Calculated properties

PBEsol predicts that Ru4Rh2CoNiAl8 in Cmmm has a mean bond length at the Co site for 14-fold coordination of 2.710 Å.